DFT results

Within DFT-PBEsol, the (10-11) C surface [R-3, #148] (7.1 Å film, hydrogen-capped) is found to have a calculated energy gap of 3.0 eV. In experiments on bulk C (diamond), the band gap is 5.47 eV (near room temperature).

NaLiNb2O6 [R3, #146] was studied in DFT (r2SCAN), where its calculated energy gap equals 3.7 eV.

Within DFT-PBEsol, a slab model of the (010) surface of KO3Cl (about 8 Å thick, with Se for the outermost O) is found to have a calculated energy gap of 2.4 eV.

Within DFT-PBE, the (001) Mg2MnB6 surface [C2/m, #12] (6.2 Å film) is found to have a calculated energy gap of 0.0 eV.

A slab model of the (0001) surface of CO2 (about 8 Å thick) was studied in PBE+D3(BJ), where its calculated energy gap equals 5.3 eV.

the (11-20) MgZnO2 surface [R-3m, #166] (7.6 Å film) was studied in hybrid DFT (HSE06), where its calculated energy gap equals 2.3 eV. In the lab, Mg0.5Zn0.5O (alloy) shows a band gap of 4.5 eV (film).

InAlSb2 [P-4m2] was studied in DFT-PBEsol, where its calculated energy gap equals 0.5 eV.

the (100) In5Sb4Bi surface [Imm2, #44] (7.0 Å film) was studied in AM05, where its calculated energy gap equals 0.2 eV.

Within hybrid DFT (HSE06), an atomically thin sheet of Na2ReIBr5 is found to have a calculated energy gap of 2.7 eV.

Within PW91, YIn3N4 [Cmmm] is found to have a calculated energy gap of 0.0 eV.

Within DFT-PBEsol, the (11-20) TiAlO3 surface [R3c, #161] (9.9 Å film) is found to have a calculated energy gap of 0.0 eV.

Within vdW-DF2, Ta2O5 [Cmmm] is found to have a calculated energy gap of 2.0 eV. As measured, Ta2O5 (phase not stated) has a band gap of 3.9 eV.

Within DFT-PBEsol, the (11-20) TiWN surface [P3m1, #156] (6.0 Å film) is found to have a calculated energy gap of 0.0 eV.

Within HSE06@PBE, In4AlGa3P4As4 [P1, #1] is found to have a calculated energy gap of 1.3 eV.

Within DFT-PBEsol, the (110) GaSnTe2 surface [P4/mmm, #123] (6.1 Å film) is found to have a calculated energy gap of 0.0 eV.

the (110) HfTiO4 surface [I41md, #109] (9.4 Å film) was studied in SCAN, where its calculated energy gap equals 3.3 eV. In the lab, HfTiO4 (orthorhombic, Pbcn) shows an optical gap of 3.42 eV (film, as deposited, indirect allowed transition, XPS Hf:Ti 0.48:0.52, optical absorption).